Simulation summary

interstitial H at the Σ5 (210)[001] symmetric tilt grain boundary in diamond-cubic Si, charge state q = +1, one solute per 0.99 nm² of boundary
functional: PBEsol
remark: not checked against measurements; no finite-size charge correction
E_seg at the most stable segregation site, relative to an interstitial site in bulk Si (negative if bound): -0.35 eV